DFT results

Crystal & System & Method & Remark & Result \\
\hline
oxygen interstitial (O_i) in a-InGaZnO4 quenched at a rate of 270 K/ps & at a site where it rests at charge 0 as a peroxide ion, with O bonded to Ga at 2.05 Å, and O bonded to Zn at 1.98 Å, In at 2.28 Å, In at 2.29 Å & HSE06 (relaxed in HSE06) & a learned potential made the glass; not checked against measurements, and a related check on crystals missed; one site in one model; includes a lasting rearrangement of the glass; a lower form of another sort isn't counted & U_eff -0.60 eV \\
C at an interstitial site near the interface between (11-20)-oriented 4H-SiC and its SiO2 overlayer & 0.9 Å into the 4H-SiC from interface 1, bonded to 1 C + 2 Si at charge +2, bonded to 1 C + 3 Si at charge -2 & HSE06 hybrid DFT & one site in one model; a lower state of another sort isn't counted; the defect moves or rebonds away from this site; this method missed its lab check & effective U for charge state +1 0.83 eV; effective U for charge state 0 3.08 eV \\